| Crystal | System | Theory | Remark | Result |
|---|---|---|---|---|
| V_O + 2 H near the a-Al$_2$O$_3$/a-InGaZn$_4$O$_7$ interface | in the amorphous InGaZn$_4$O$_7$, 6.4 Å away from interface 1 | DFT-HSE06 | one site in one model; the passivant doesn't stay bonded at the defect; this method missed its lab check | one third of the trace of the 115In hyperfine tensor A, atom with the most spin, charge state +3 4468.4 MHz |
| inward nitrogen diffusion at TiSi$_2$(111) (C54 phase, Si-terminated) | axes a < b < c, the most weakly bound atom of an adsorbed layer of 4.4 N atoms/nm² (3 per cell), with the others left on the surface, from its most stable site on the surface to that up to 2.15 Å deep | r2SCAN+rVV10 + harmonic transition-state theory on rescaled rev-vdW-DF2 geometries and vibrations | not checked against measurements; the clean surface is partly reconstructed | decadic logarithm of the 200 °C rate coefficient in s⁻¹ -4.1; decadic logarithm of the 300 °C rate coefficient in s⁻¹ -1.2; decadic logarithm of the 400 °C rate coefficient in s⁻¹ 1.0 |
| RP-phase Sr$_2$SnO$_4$ | sp. gr. P42/ncm, zero external stress, indexed on the ideal Ruddlesden-Popper cell, b ≥ a | PBEsol on r2SCAN+rVV10 geometries | not checked against measurements | mean Z*$_{aa}$(Sr) 2.37 e; mean Born effective charge Z*$_{bb}$ of Sr 2.37 e; Born effective charge along c averaged over all Sr ions 2.63 e; mean Z*$_{aa}$(Sn) 4.28 e; mean Born effective charge Z*$_{bb}$ of Sn 4.28 e; Born effective charge along c averaged over all Sn ions 3.58 e |
| AlEt3 adsorbed on Si0.5Ge0.5(100), with OH on each dimer's Si and H on its Ge, on alternate sides of the row | coverage 0.82 per nm², reacted: split into AlC4H11O (with OH from the surface, unbound) and C2H5 (on Si), 1 Al-C bond opened | r2SCAN+rVV10 | not checked against measurements; one random arrangement of the alloy; counts from the monomer, though the vapour can be largely dimers; other products may be lower | energy of reactive adsorption from the gas phase, negative for exothermic adsorption -1.69 eV |
| vapor-phase elimination of atomic F from SiHFBr to give SiHBr | - | PBE0-D3(BJ)//ωB97X-D3(BJ) | not checked against measurements | dissociation energy at 0 K 5.09 eV |
| amorphous SiO$_2$ with a surface OH density of 4.1 nm⁻² | etch step (*O)3SiF + COF2(g) → (*O)2SiF2 + *OCOF (COF2 breaking the Si-O back bond), fourfold-coordinated Si, initially 1.58 Å from F and 1.60/1.61/1.63 Å from its O neighbors, 1.63 Å bond dissociates, 1.45 nm² simulation cell | rev-vdW-DF2//r2SCAN+rVV10 | not checked against measurements; one patch of a glass that a learned potential made; one site of one small amorphous model; the reference surface relaxed to a lower form; the surface is metastable, as it has a lower form | reactant adsorption energy (negative if bound) -0.41 eV; ΔE (separated reactants → product) -1.63 eV |
| gaseous BCl2(NMe2)⁺ | doublet, cation of: dichloro(dimethylamino)borane | ωB97X-D3(BJ) | - | Hirshfeld charge of the boron atom 0.24 e; Hirshfeld (stockholder) charge of each Cl atom 0.07 e; Hirshfeld charge on the NMe2 ligand 0.62 e; Hirshfeld spin on B 0.04; Hirshfeld atomic spin population of each Cl 0.03; Hirshfeld spin population of the NMe2 group 0.90 |
| monoclinic hafnium dioxide | ($\mathrm{V_{O}}$–$\mathrm{In_{Hf}}$) defect complex, at the O site with 3 Hf neighbors (average distance 2.08 Å), spin moment 0 μB in the +1 charge state and 1 μB in the 0 charge state | DFT-HSE06 | one charge is never the lowest (negative U); the host also self-traps holes; such values missed their lab check | 0 K emission peak width (FWHM) for capture of a VBM hole by the 0 charge state 0.51 eV |
| uncovered (111) face of iridium | surface Ir atom (bonded to 9 Ir, and to Ru of the adsorbate; level with the adsorbate-free surface's top heavy atom; one of 2 alike) beside reacted RuCp2 (split into C10H8Ru (on Ir) and 2 × H (on Ir)), surface coverage 0.98 nm⁻² | PBEsol ΔSCF on r2SCAN+rVV10 geometries | its lab check passed, but had no case like this; other products may be lower | Ir 4f7/2 binding energy (referenced to the Fermi level, calibrated to one measured line) 60.38 eV; ΔBE(Ir 4f7/2) vs. the substrate peak -0.43 eV |
| threefold-coordinated C atom (Si_3≡C•) near the interface of SiO$_2$ on polar 4H-SiC faces | 0.8 Å into the 4H-SiC from interface 2, the C face, (000-1), of 4H-SiC against SiO2, total charge 0, reaction: C-H + H′2 → C-H′ + HH′ | DFT-r2SCAN | one path at one site in one model; only H's modes are counted; the same calculation in HSE06 missed its lab check | vibrational zero-point term in the forward activation barrier for ¹H -0.030 eV; ΔZPE of the forward barrier for D -0.021 eV; ΔZPE‡_rev (H) -0.028 eV; ΔZPE of the reverse barrier with deuterium -0.020 eV; ZPE correction to ΔE$_{rxn}$ with ordinary hydrogen (protium) -0.003 eV; reaction ZPE change, products minus reactants, with D -0.002 eV |
| InCl$_2$⁺ + NSi$_2$H$_6$ + 2e⁻ channel in electron ionization of gas-phase InCl$_2$(NSi$_2$H$_6$) | - | r2SCAN-D4//ωB97X-D3(BJ) | not checked against measurements | thermodynamic threshold energy at 0 K 11.15 eV |
| clean RuAl(110) | O atom (in C4O4W; bonded to C, and to Ru of the surface; O-C 1.19 Å, O-surface Ru 2.29 Å) of reacted W(CO)6 (split into C4O4W (on Al and Ru) and 2 × CO (on Ru)), surface coverage 1.00 nm⁻² | r2SCAN on r2SCAN+rVV10 geometries | other products may be lower | ground-state q$_{Bader}$(O) -1.19 e; net Bader charge of the core-ionized oxygen atom, core-hole charge included -0.76 e; Bader electrons gained by the adsorbate upon core-hole creation (overestimates the charge transfer) 0.79 |